DFT results

rVV10 gives cobalt phosphorus trisulfide in #12 a volume of 18.1 Å³ per atom.